orthorhombic Ba6AlIn3O12 [Amm2] | r2SCANh (remark: doubtful: it includes the strain energy of another functional's geometry) | energy of mixing from Ba3In2O6 and Ba3Al2O6 in the I4/mmm structure 4.816 meV/atom
orthorhombic Ba3AlInO6 [Cmcm] | HSE06 (remark: doubtful: it includes the strain energy of another functional's geometry) | energy of mixing from Ba3In2O6 and Ba3Al2O6 in the I4/mmm structure -12.45 meV/atom
Ba6Al3InO12 [Amm2] | LDA (remark: doubtful: it includes the strain energy of another functional's geometry) | energy of mixing from Ba3In2O6 and Ba3Al2O6 in the I4/mmm structure 3.910 meV/atom